compound & space group & case & theory & remark & result \\
\hline
O adsorbed on Al/Sc-terminated Al₃Sc(111) & - & lowest-energy site at a coverage of 1.1 O/nm² & rev-vdW-DF2 & - & vertical position of O above the clean surface's outermost atoms 0.82 Å; shortest O–Al distance 1.84 Å; shortest O–Sc distance 2.04 Å; O Bader charge -1.62 e \\
elementary step NCCN* + * → CCN* + N* on Ir(111) & - & - & harmonic transition-state theory on rev-vdW-DF2 & this method missed its lab check on barriers & base-10 logarithm of the forward reaction rate constant in s⁻¹ at 200 °C 4.4; base-10 logarithm of the forward reaction rate constant in s⁻¹ at 300 °C 5.9; base-10 logarithm of the forward reaction rate constant in s⁻¹ at 400 °C 7.0; log10 of the reverse reaction rate per site in s⁻¹ at unit coverages and 300 °C -4.0 \\
IrF + O channel of gas-phase IrOF dissociation & - & - & ωB97M-V//ωB97X-D3(BJ) & not checked against measurements; unsure, as CCSD(T) disagrees; includes a large, rough spin-orbit shift & 0 K bond dissociation energy 5.50 eV \\
bare Si0.5Ge0.5(100), with buckled dimers (p(2×2)) & - & one impact of a neutral 25 eV Ar atom, incident along the normal, aimed at a point 0.1 Å from the highest Si atom, on a line that passes 0.10 Å from Si 0.9 Å below the top and 1.97 Å from Ge 3.1 Å below the top, slab at 0 K & r²SCAN molecular dynamics & one trajectory, not a mean & kinetic energy of the atoms remaining in or on the target in the last MD frame (452 fs) 3.61 eV; end-of-run PE gain (after 452 fs) 12.09 eV; heat carried away to the surrounding material via damping during the entire 452 fs simulation 6.95 eV \\
a-InGaZnO₄ (6.9 OH/nm²) & - & bis(ethylcyclopentadienyl)ruthenium adsorbed on a full inhibitor layer of (dimethylamino)trimethylsilane (bound by SiMe3(NMe2) + H* → SiC3H9* + C2H7N; 3.4 per nm²), 1.16 nm² surface unit cell, gas-phase pressure of 10 Pa & transition-state theory on HSE06-D3(BJ)//r²SCAN+rVV10 & not checked against measurements; crowded by its periodic images; one patch of a glass that a learned potential made; the slab has a lower form; with estimated vibrations & log10(equilibrium coverage) of the molecularly adsorbed species at 250 °C, as a fraction of sites and with reactions neglected -7.8 \\
fluorinated (1̄11) surface of monoclinic HfO₂ with 18.3 F atoms per nm² & - & reaction Hf* + 4 F* + 3 Sn(acac)2(g) → Hf vacancy + HfF(acac)3(g) + 3 SnF(acac)(g) at a top Hf atom (originally bonded to already come out onto the surface, 6.3 Å from its site, and has 6 F), reconstructed surface, 1.31 nm² cell & RPBE//r²SCAN+rVV10 & r2SCAN+rVV10 missed its lab check on which materials etch; the surface has many rebuilt forms, and lower ones may exist; the surface is metastable, as it has a lower form & total reaction energy per atom removed 0.32 eV \\
amorphous In-Ga-Zn-O (In:Ga:Zn = 5:1:6) & - & O atom (bonded to 1 In and 3 Zn; 3.33 Å from the defect) at an O vacancy holding one H (charge -1; as H on metal; the missing O was bonded to 1 In, 1 Ga and 1 Zn; nearest metals Ga at 1.6 Å, In at 2.2 Å, Zn at 2.9 Å, In at 3.3 Å and In at 3.5 Å) & HSE06 on r²SCAN geometries & such values missed their lab check; a learned potential made the glass; it may ionize in a larger cell; metals trap two of the electrons, and in HSE06 such forms are almost never as stable as charge +1 & nuclear quadrupole coupling constant C_Q of ¹⁷O -1.59 MHz \\
fcc Tl & - & DFT-r2SCAN optimised crystal structure & r²SCAN with spin–orbit coupling & the lattice has imaginary phonons at 295 K in one or more functionals & ⟨vF⟩ 12.6 ×10⁵ m/s \\
adsorbed SiH₂I on Cu(111) & - & - & rev-vdW-DF2 & - & shortest Si-Cu distance (adsorbate Si, surface Cu) 2.39 Å; shortest I-Cu distance (adsorbate I, surface Cu) 2.79 Å; intramolecular Si–H bond length of the adsorbed species 1.50 Å; intramolecular Si–I bond length of the adsorbed species 2.92 Å \\
Si & - & N_Si, net spin moment: 1 μB for charge 0, 0 μB for charge -1 & r²SCAN & - & mass-weighted structural difference ΔQ = (Σ mi ΔR_i²)^½ between charge states 0 and -1 1.74 amu^½ Å; maximum ionic displacement between the 0 and -1 charge states 0.23 Å \\
gaseous [Lu(OEt)3]2 & - & - & PBE0-D3(BJ) & - & minimum Lu-O distance from the central atom to a ligand 1.990 Å; largest Lu-O separation between central Lu and a ligand O 2.200 Å; intrinsic atomic orbital charge on the central Lu 1.27 e; atoms-in-molecules (AIM) charge of the central Lu atom 2.21 e; distance between the two central atoms 3.407 Å \\
Si vacancy on the Si/Ti-terminated (001) surface of FeB-type TiSi & - & ideal surface with the energetically preferred termination & r²SCAN + transition-state theory with r²SCAN vibrations & this method missed its lab check on pure metals' adatoms; may include the magnetism of the slab's underside; uses lower magnetic states in which it wasn't relaxed; this ideal face wouldn't be stable in equilibrium & base-10 logarithm of the defect diffusion coefficient (cm²/s) parallel to [010] at 300 °C -19.7; log10 of the surface mass-transport diffusivity δD (cm³/s) at 100 °C along [010], stoichiometric crystal -57.1; log10 of the surface mass-transport diffusivity δD (cm³/s) at 300 °C along [010], stoichiometric crystal -40.1; log10 of the surface mass-transport diffusivity δD (cm³/s) at 400 °C along [010], stoichiometric crystal -35.4 \\
reaction Ni(iPr-amd)2* → Ni(iPr-amd)* + iPr-amd* on Ni/Si-terminated NiSi(111) precovered with 2.6 H per nm² & - & 1.54 nm² cell, iPr-amd: N,N'-diisopropylacetamidinate & rev-vdW-DF2 & the layer rearranges into a higher form than its reference, and a lower one may exist & dTS(Ni-N), breaking bond 2.63 Å; absolute value of the transition-state imaginary frequency, frozen slab 38 cm^-1; net atomic Bader charges summed over the adsorbate in the transition state -1.52 e \\
the reaction Al(CH3CH(CH2)CH3)3* → Al(CH3CH(CH2)CH3)2* + CH3CH(CH2)CH3* on Al-terminated θ-CuAl2(001) & - & - & harmonic transition-state theory on rev-vdW-DF2 & this method missed its lab check on barriers; no saddle, as the path falls straight to the products & base-10 logarithm of the forward reaction rate constant in s⁻¹ at 200 °C 11.0; base-10 logarithm of the forward reaction rate constant in s⁻¹ at 300 °C 11.2; base-10 logarithm of the forward reaction rate constant in s⁻¹ at 400 °C 11.4; log10 of the reverse reaction rate per site in s⁻¹ at unit coverages and 300 °C 8.1; log10 of the reactive sticking coefficient at 300 °C 0.0 \\
a bilayer of H-MoSTe (Te-Mo-S from the bottom) on MoSe2 in AbA AcA stacking & - & sites lettered from the bottom, anions in capitals, strained to a common lattice & optB86b-vdW & not checked against measurements & Δφ (electrostatic potential in vacuum, above minus below) -1366.0 mV \\
alpha-quartz SiO₂ & #154 & C_O–Fᵢ center, minimum-energy configuration at every charge state & HSE06 & the supercell may bias an open shell's anisotropy; not checked against measurements & CTL (+1/0) referenced to the valence band edge, cell volume changed hydrostatically by -1.5% 2.359 eV; CTL (+1/0) referenced to the valence band edge, cell volume changed hydrostatically by +1.5% 2.322 eV; defect level E(+1/0) − Ev, (001) biaxial strain of -2% 2.418 eV; defect level E(+1/0) − Ev, (001) biaxial strain of +2% 2.265 eV; (+1/0) charge transition level above the VBM at -1% strain under uniaxial stress along [100], most favorable defect orientation 2.348 eV; (+1/0) charge transition level above the VBM at +1% strain under uniaxial stress along [100], most favorable defect orientation 2.306 eV \\
Rh & #225 & pair of oxygen interstitials, 108-site cell, pair separation 3.21 Å, no common host neighbours, 4 Rh neighbours per O & r²SCAN & not checked against measurements; the interaction reaches far, so further shells and periodic images may matter & binding energy (positive for attraction) 0.305 eV \\
adsorbed CCCHCHCC on Mo(110) & - & - & rev-vdW-DF2 & this method missed its lab check & formation energy referenced to gas-phase CH₄ and H₂ 4.94 eV \\
dissociation of adsorbed Ta(CO)₃ into adsorbed Ta(CO)₂ and CO on the Si-terminated TaSi₂(101̄2) surface & - & - & rev-vdW-DF2 & this method puts whole depositions too far uphill & reaction energy with each species adsorbed separately 0.03 eV \\
Zn_6 cluster on the clean m-HfO₂(1̄11) surface & - & no chemical reaction with the support & HSE06+D3(BJ)//r²SCAN+rVV10 & the same calculation in r2SCAN+rVV10 missed its lab check & energy of the heaped or upright form less the flat-lying form 0.04 eV \\
cubic BAs & - & Ge_B, q = +1, defect density 1×10²⁰ cm⁻³, without phonon-carrier scattering & r²SCAN + T-matrix and Boltzmann transport & this method missed its lab check on dopants that give free carriers & ⟨τph-def⁻¹⟩ at 1.5 THz (IFC perturbation only) 0.046 ns⁻¹; ⟨τph-def⁻¹⟩ at 2 THz (IFC perturbation only) 0.16 ns⁻¹; ⟨τph-def⁻¹⟩ at 3 THz (IFC perturbation only) 1.3 ns⁻¹; ⟨τph-def⁻¹⟩ at 4 THz (IFC perturbation only) 14 ns⁻¹; ⟨τph-def⁻¹⟩ at 6 THz (IFC perturbation only) 39 ns⁻¹; ⟨τph-def⁻¹⟩ at 8 THz (IFC perturbation only) 15 ns⁻¹ \\
(0001) face of ruthenium with atomic oxygen adsorbed in one of every four hcp hollows (2×2 periodicity) & - & inhibitor layer of aniline (bound by aniline → C6H6N* + ½ H2), 1.76 nm² supercell & RPBE//r²SCAN+rVV10 & r2SCAN+rVV10 missed its lab check on layers' densities and losses & saturation coverage, until sites run out or further molecules gain over 0.6 eV less than the first 3.4 molecules per nm² \\
SiMe3Cl adsorbed on fluorinated α-Al2O3(0001), with 15.3 bridging F per nm² & - & non-dissociative adsorption, θ = 0.73 nm⁻² & RPA+rSE@PBEsol//r²SCAN+rVV10 & not checked against measurements & E_ads (negative for stable adsorption) -0.27 eV \\
B2 Ti1 & #191 & diffusion of interstitial nickel & optB86b-vdW on r²SCAN geometries & not checked against measurements & migration barrier within the (001) plane 0.33 eV; upper bound on the barrier to 3D long-range migration, Em 1.44 eV \\
amorphous Ga₂O₃ & - & O atom (bonded to 3 Ga; 3.06 Å from the defect) at an O vacancy (charge +2; the missing O was bonded to 3 Ga; nearest metals Ga at 1.9 Å, Ga at 2.0 Å, Ga at 2.1 Å, Ga at 2.7 Å and Ga at 2.9 Å) & r²SCAN & such values missed their lab check; a learned potential made the glass & nuclear quadrupole coupling constant C_Q of ¹⁷O 5.46 MHz; quadrupolar asymmetry 0.03 \\
Ru at the coincidence interface of Cu(111) with Ti-terminated TiN(111) & - & most stable site, one solute atom per 0.66 nm², matched at 4:3 surface cells, rotated by 30°, TiN strained by -2.4% and -2.4% & r²SCAN & an idealized interface, with no sites tried inside the TiN & minimum Ru-Ti distance from the solute 2.30 Å; minimum Ru-Cu distance from the solute 2.48 Å; q_Bader of the Ru solute -0.71 e; μ_Hirshfeld(Ru solute) 0.00 μB; ruthenium solute atomic volume from Voronoi analysis 12.8 Å3 \\
Si-terminated bare CoSi₂(111) surface (outermost trilayer Si-Co-Si) & - & surface Si atom (bonded to 3 Co and Si, and to Cl and Ti of the adsorbate; level with the adsorbate-free surface's top heavy atom) beside reacted TiCl4 (split into Cl3Ti (on Co and Si) and Cl (on Co and Si)), adsorption density 0.91 nm⁻² & r²SCAN on r²SCAN+rVV10 geometries & other products may be lower & Bader atomic charge q(Si) in the electronic ground state 0.81 e; atoms-in-molecules (AIM) charge on Si with the core vacancy present and its charge counted -0.12 e \\
Ta-for-Si substitution in the TaN(001)/a-SiO₂/TaN(001) stack (excess O: 4.0 nm⁻²) & - & interface 1, 2.2 Å from the electrode's outer plane, site bound to 4 O, 8.0×10¹³ /cm² & LAK & one site in one model; the defect moves or rebonds away from this site; includes another atom's leaving its site & Bader electron transfer from the defect to the electrode 0.55; charge state of the Ta atom by Bader charge partitioning 3.05 e \\
4H-SiC & P63mc & interstitial Fe, 4H polytype, charge +1, spin 3/2, about C3v symmetry, nucleus: Fe with 6 C at 2.08 to 2.37 Å and 6 Si at 2.15 to 2.48 Å, part of the defect and with the most spin & HSE06 & - & ∫(ρ↑ − ρ↓) dV over the atom's Voronoi cell 2.599 electrons; local s-channel spin population (PAW-sphere projection) 0.011 electrons; p-projected spin magnetization within the atom's PAW sphere 0.022 electrons; d-orbital spin population in the atom's PAW sphere 2.542 electrons \\
silyl-transfer reaction SnCl₄ + SiH₄ → Sn(SiH₃)Cl₃ + HCl in the gas phase & - & - & PW6B95-D3(BJ)//ωB97X-D3(BJ) & not checked against measurements & enthalpy barrier at 298 K with respect to the free reactants on the singlet potential energy surface 188.9 kJ/mol \\
tetragonal (P42/nmc) Hf0.5Zr0.5O2 with Sb on 12.5% of the cation sites and compensating vacancies on 3.12% of the O sites & - & stress-free, one quasi-random Hf14Zr14Sb4O62 cell & r²SCAN+rVV10 & the tetragonal cell is distorted, and is tetragonal only on average & effective number of nearest neighbors of O 3.2; mean bond length around O 2.134 Å \\
amorphous In-Ga-Zn oxide (In:Ga:Zn = 3:1:2) & - & O atom (bonded to 2 In and 2 Zn at 1.96 to 2.13 Å), defect-free, quenched sample 4 & r²SCAN with semicore states & such values missed their lab check; a learned potential made the glass & nuclear quadrupole coupling constant C_Q of ¹⁷O 0.90 MHz \\